vapor-phase abstraction reaction of SiH(CH3)3 with chlorine atoms producing SiH(CH2)(CH3)2 and HCl; ωB97M-V//ωB97X-D3(BJ); reaction enthalpy at 298 K -7.1 kJ/mol; Gibbs energy of reaction at 100 °C and 1 bar -21.9 kJ/mol; Gibbs energy of reaction at 200 °C and 1 bar -25.8 kJ/mol; Gibbs energy of reaction at 300 °C and 1 bar -29.7 kJ/mol; Gibbs energy of reaction at 400 °C and 1 bar -33.6 kJ/mol
ordered Hf0.5Zr0.5O2 in #2, point defect Re(Zr), ordered alloy; r2SCAN with HSE06 band edges (remark: spin-orbit coupling matters here, and is left out; less sure for a partly filled d or f shell; the host's gap may be too narrow); transition level above valence band (+3/+2) 1.36 eV; transition level below conduction band (+3/+2) 4.01 eV; transition level above valence band (+2/+1) 1.90 eV; transition level below conduction band (+2/+1) 3.48 eV; transition level above valence band (+1/0) 3.00 eV; transition level below conduction band (+1/0) 2.38 eV
Si0.5Ge0.5(100)-(2×1):H (one H per dimer atom), etch step H(g) → H (on the site's neighbour Si), with the surface's Si-Si parted (the first reaction of H• near the Ge-Si back bond of (*Ge)(*Si)(*SiH)GeH), near the site: one Si that starts bonded to Si at 2.34, Si at 2.36, Si at 2.39 and Ge at 2.40 Å, 1.22 nm² cell; HSE06-D3(BJ)//r2SCAN+rVV10 (remark: not checked against measurements; one random arrangement of the alloy); reaction energy (from the separated reactants to the product) -0.95 eV
amorphous ternary oxide containing indium and gallium in a mole ratio of 3 to 1, Ga atom (bonded to 4 O; 3.61 Å from the defect) at an O vacancy (charge 0; the missing O was bonded to 3 In; nearest metals In at 1.6 Å, In at 1.8 Å, In at 2.3 Å, Ga at 3.6 Å and In at 3.8 Å); r²SCAN (remark: not checked against measurements; a learned potential made the glass; with the core hole its sign may differ); initial-state Ga 1s binding-energy shift (relative to its element's mean in the defect-free film) -0.27 eV; initial-state Ga 1s binding-energy shift (relative to the same atom without the defect) 0.04 eV
V_O carrying 2 extra F atoms near the HfO2/GaN(0001) heterointerface, 0.8 Å into amorphous HfO2 from interface 1 (Ga face, (0001), of GaN); r²SCAN (remark: one site in one model; includes a wider rearrangement of the stack; not checked against measurements); binding energy (positive if bound) relative to 2 separate atoms of interstitial F 4.2 Å into the amorphous HfO2 (Fermi level at the CBM of GaN) 1.22 eV
N2H4* dissociation into NH2NH* + H* on the Mo(110) surface at an acac coverage of 2.3 nm⁻², 1.75 nm² cell, acac: acetylacetonate; rev-vdW-DF2 (remark: this method missed its lab check on clean surfaces' barriers; the layer has a lower arrangement that the search missed); activation barrier from the adsorbed reactant 0.96 eV; reverse activation barrier from the separately adsorbed products 1.73 eV
gas-phase protonolysis of the Rh–Cp bond in CpRh(C2H4)2 by CH3SH, giving Rh(C2H4)2(CH3S) + CpH; PBE0-D3(BJ)//ωB97X-D3(BJ) (remark: the same calculation in ωB97M-V missed its lab check on activation energies; the saddle lies below the separated products; part of the path wasn't followed, so the barrier may be higher); activation enthalpy at 298 K (from separated reactants, singlet path) 83.0 kJ/mol
the product complex of the gas-phase ligand exchange Ti(CH3CH(CH3)O)4 + Si2H6 → TiH(CH3CH(CH3)O)3 + CH3CH(CH3)OSiH2SiH3, singlet; PBE0-D3(BJ)//ωB97X-D3(BJ) (remark: not checked against measurements); enthalpy at 298 K relative to the separated reactants 23.5 kJ/mol
a-In–Ga–Zn–O with cation ratio In:Ga:Zn = 2:1:2, Ga atom (bonded to 4 O; 3.55 Å from the defect) at an O vacancy (charge +2; the missing O was bonded to 2 In and 1 Zn; nearest metals In at 2.2 Å, In at 2.3 Å, Zn at 2.5 Å, Zn at 2.9 Å and Ga at 3.5 Å); HSE06 on r2SCAN geometries (remark: such values missed their lab check; a learned potential made the glass); quadrupole coupling C_Q of ⁷¹Ga -19.8 MHz
OH⁻-induced splitting of the Si–Si linkage in SiH(SiH3)F-SiH3 (a molecular model of silicon) in water with N(CH3)4⁺ present, 3 extra explicit H2O, [preassociated etchant] = 1 M, associative mechanism; ωB97M-V/SMD//B3LYP-D4 (remark: this method missed its lab check); Gibbs energy of the reactant complex relative to the separated reactants (25 °C) 30.1 kJ/mol; Gibbs energy of the intermediate relative to the separated reactants (adduct, 25 °C) -27.7 kJ/mol; Gibbs energy of the second transition state relative to the separated reactants (Si-Si breaks and H transfer, 25 °C) 3.0 kJ/mol; Gibbs energy of the product complex relative to the separated reactants (25 °C) -120.7 kJ/mol
reaction Rh(C2H4)(Cp)* → Rh(C2H4)* + (Cp)* on Rh(111); harmonic transition-state theory on r2SCAN+rVV10//rev-vdW-DF2 (remark: the same calculation in rev-vdW-DF2 missed its lab check on barriers; an adsorbate's ring lies on the surface, and has nearly left its metal; DFT didn't follow the whole path; the slab's lower magnetic state isn't used); log10 of the forward rate constant in s⁻¹ (200 °C) 11.9; log10 of the forward rate constant in s⁻¹ (300 °C) 12.1; log10 of the forward rate constant in s⁻¹ (400 °C) 12.2
(0001)-oriented β-Si3N4 with 6.0 NH2 and 6.0 NH surface species per nm², band of the symmetric N-H stretch of hydrogen-bonded NH2 bonded to Hf and Si (one mode per cell) at the reacting site after the step N-H* + HfI4 → N-HfI3* + HI, 1.5 nm² surface cell; PBEsol (remark: not checked against measurements; the product may have lower forms); infrared intensity (per cell, field normal to the surface) 0.0 km/mol
GaP, point defect Ta(Ga), charge 0, spin 1, about Td symmetry, nucleus: Ga with 4 P at 2.35 to 2.37 Å, 3.89 Å from the atom with the most spin, mean of 12 alike; DD-PBE0 on HSE06 geometries (remark: the isotropic part lacks core polarization); isotropic ⁶⁹Ga hyperfine coupling a 90.6 MHz; axial ⁶⁹Ga hyperfine coupling b (A∥ = a + 2b) 2.81 MHz
amorphous Ga-Zn oxide (Ga:Zn = 5:1), O atom (bonded to 2 Ga and 1 Zn at 1.86 to 1.89 Å), defect-free, quenched sample 5; r²SCAN (remark: such values missed their lab check; a learned potential made the glass); quadrupole coupling C_Q of ¹⁷O 5.20 MHz; field-gradient asymmetry η 0.83
gas-phase reaction ZrH3Cl + H2 → ZrH4 + HCl; ωB97X-D3(BJ); reaction entropy at 298 K and 1 bar 8.8 J/(mol K); zero-point contribution to the reaction enthalpy 1.3 kJ/mol
NiAl in #221, tin diffusion by exchange with a vacancy, from Sn_Ni plus V_Ni, ground-state pair has Sn moved to the Al sublattice, rich-limit chemical potentials from the elements or vanishing vacancy formation energy, competing compounds neglected; RPBE on r2SCAN geometries (remark: the same calculation in r2SCAN missed its lab check; an upper bound; diffusion in real samples may be far faster); activation energy of diffusion with equilibrium vacancies (Ni-rich) 2.78 eV; activation energy of diffusion with equilibrium vacancies (Al-rich) 1.74 eV
clean Ge(001)-(2×1) surface, reaction NH3(g) → NH2* + H* (dissociative adsorption; NH2 goes to the Ge atom and H to the Sn atom) at neighbouring atoms of two dimers in one row (bare Ge and bare Sn), 2.56 nm² supercell; r2SCAN+rVV10; zero-point correction to the activation barrier (from the adsorbed state) -0.21 eV; zero-point correction to the transition-state energy (relative to the separated reactants) -0.09 eV; zero-point correction to the adsorption energy before reaction 0.13 eV; zero-point correction to the reaction energy (from the separated reactants to the product) -0.06 eV
hydroxylated (-111) face of monoclinic-phase HfO2 with singly coordinated OH at 2.3 nm⁻² and bridging OH at 2.3 nm⁻², band of the O-H stretch of hydrogen-bonded OH bonded to two Hf (one mode per cell) at the reacting site after the step OH* + MeSO3H → O3SMe* + H2O, 1.3 nm² surface cell; rev-vdW-DF2 (remark: such values missed their lab check in r2SCAN+rVV10; the product may have lower forms); harmonic wavenumber 3574 cm-1
unsupported (0001) nanosheet of 6 cation layers taken from the wurtzite polymorph of ZnO (P6_3mc), nothing adsorbed on either face; r2SCAN+rVV10 (remark: not checked against measurements; the relaxation didn't fully converge; unsure, as the film's gap is nearly or fully closed in r2SCAN+rVV10; includes the effect of the field from its faces' net charge; it may have no barrier to the lower form; only metastable); excess energy per surface area (mean of both faces, relative to the crystal) 1.992 J/m²; energy relative to the bulk wurtzite (P63mc) phase 374.6 meV per cation; energy above the lowest structure found for this film 27 meV per cation
Nd-doped antipolar orthorhombic Pbca ZrO2 with 6.25% Nd on the cation sites and 1.56% charge-compensating O vacancies on the O sites, εxx = εyy = 0% referred to the polar phase's (001) plane, this phase's own lowest-energy orientation, one SQS realization, Zr30Nd2O63; r2SCAN+rVV10; mean Bader charge of Nd 2.20 e; mean Bader charge of Zr 2.69 e; mean Bader charge of O -1.35 e
V_Si close to the interface between nitrided SiO2 and the polar faces of 4H-SiC, 5.8 Å into the 4H-SiC from interface 1, the Si face, (0001), of 4H-SiC against nitrided SiO2, at a site bonded to 4 C; HSE06 (remark: one site in one model; the defect moves or rebonds away from this site); net spin moment (charge state +2) 0.00 μB; shortest distance across the vacancy, C-C (charge state +2) 1.50 Å
GaAs in #216, ordered Bi-for-As substitution (1 per 8 As sites), charge-neutral Ga8As7Bi cell with F-43m symmetry, sheared on the (111) plane in the [11-2] direction, remaining stresses relaxed to zero; HSE06 on r2SCAN geometries (remark: on a coarse k-mesh that may miss the band edges); band gap (from the highest filled to the lowest empty level, so zero if the guest adds carriers, at r2SCAN's highest stress) 0.00 eV
α-quartz SiO2(0001) covered with geminal silanols at a density of 9.7 nm⁻², band of the antisymmetric Si-O stretch of OH bonded to Si (mixed with the bend of OH bonded to Si; 2 modes per cell) at the reacting site before the step O-H* + HfCl4 → O-HfCl3* + HCl, 1.4 nm² surface cell; rev-vdW-DF2; mean length of the stretching bonds 1.637 Å
OH-terminated anatase TiO2(001) (4.7 terminal OH nm⁻²), O atom (bonded to H and C; accepting an H bond from O, donating 2 H bonds to O) of intact adsorbed acetylacetone (enol), surface coverage 0.78 nm⁻²; PBEsol ΔSCF on r2SCAN+rVV10 geometries (remark: not checked against measurements; the real surface's full reconstruction is left out); core-level O 1s binding-energy shift (relative to O bonded to H and C in gaseous Hacac) 0.26 eV
reaction Ti(CH3)Cl2* → TiCl2* + CH3* on Si/Ti-terminated C54-TiSi2(131) (axes a < b < c); optB88-vdW//rev-vdW-DF2 (remark: the same calculation in rev-vdW-DF2 missed its lab check); activation barrier from the adsorbed reactant 0.34 eV
orthorhombic Hf0.5Zr0.5O2(100) slab supported on non-crystalline Al2O3, O atom (bonded to 3 Al at 1.81 to 1.83 Å; 2.6 Å from the defect's centre; 2.3 Å into the amorphous Al2O3 from the interface) at an O vacancy (charge +2; at the interface) in a stack; PBEsol ΔSCF on HSE06 geometries (remark: atoms' shifts narrowly missed their lab check; one small model of the interface; the alloy is an ordered stand-in); core-level O 1s binding-energy shift (relative to the same atom without the defect) 0.76 eV; initial-state part of the O 1s shift (relative to the same atom without the defect) 0.87 eV; final-state (screening) part of the O 1s shift (relative to the same atom without the defect) -0.11 eV
amorphous In-Ga-Zn oxide (In:Ga:Zn = 3:1:1), O atom (bonded to 1 In, 2 Ga and 1 Zn; 3.86 Å from the defect) at interstitial H (charge -1; as H on metal; nearest metals In at 1.8 Å, In at 2.3 Å, In at 2.7 Å, In at 3.0 Å and Ga at 3.2 Å); LAK on r2SCAN geometries (remark: such values missed their lab check; a learned potential made the glass; usually not the lowest form at this charge; the sign means little, as η is near 1); quadrupole coupling C_Q of ¹⁷O -3.12 MHz
reaction Sc(MeCp)3* → Sc(MeCp)2* + (MeCp)* on Al/Sc-terminated Al3Sc(111) precovered with 3.4 C2H5 per nm², supercell area of 2.03 nm²; harmonic transition-state theory on rev-vdW-DF2 (remark: this method missed its lab check on clean surfaces' barriers; the barrier may be too high, as the path starts above the reactants' lowest state; only an estimate, as no saddle converged; may be too fast, as any rise to the separated fragments isn't counted); log10 of the reaction probability per collision from the gas (300 °C, if the layer doesn't block it) -12.2
amorphous In-Zn oxide (In:Zn = 1:1), Zn atom (bonded to 4 O at 1.87 to 2.08 Å), defect-free, quenched sample 5; r²SCAN (remark: such values missed their lab check; a learned potential made the glass); quadrupole coupling C_Q of ⁶⁷Zn -30.6 MHz; field-gradient asymmetry η 0.23
Ni2Al3 in P-3m1, Cu on Ni's site, rich limits set by the pure elements or spontaneous vacancies, ignoring other compounds; r²SCAN (remark: not checked against measurements); solution energy (Ni-rich, Cu from bulk Cu) 0.79 eV; solution energy (Al-rich, Cu from bulk Cu) -0.81 eV
a-In–Ga–Zn–O with cation ratio In:Ga:Zn = 4:2:3, O atom (neighbours Ga at 1.94 Å (which has 3 O), Zn at 2.03 Å (4 O), In at 2.19 Å (5 O), In at 2.25 Å (6 O); 3.37 Å from the defect) at an O vacancy holding one H (charge -1; as H on metal; the missing O was bonded to 1 In, 1 Ga and 2 Zn; nearest metals Zn at 1.6 Å, Ga at 1.7 Å, Zn at 2.0 Å, In at 2.6 Å and Zn at 3.2 Å); HSE06 ΔSCF on r2SCAN geometries (remark: not checked against measurements; a learned potential made the glass; it may ionize in a larger cell; metals trap two of the electrons, and in HSE06 such forms are almost never as stable as charge +1; without the cell's charged background, about 0.2 eV higher per unit of positive charge); core-level O 1s binding-energy shift (relative to its element's mean in the defect-free film) 0.10 eV
amorphous InGaZnO4 surface carrying 6.9 × 10¹⁴ OH/cm², band of the antisymmetric Mo-O stretch of O bonded to Mo (one mode per cell) at the reacting site before the step O-MoO2Cl* + H2O → O-MoO2(OH)* + HCl (earlier: MoO2Cl2 binds at O-H and loses Cl as HCl), 1.2 nm² surface cell; r2SCAN+rVV10 (remark: such values missed their lab check in r2SCAN+rVV10; one small patch, and a learned potential made the glass); harmonic wavenumber 936 cm-1; harmonic wavenumber with D in place of H 933 cm-1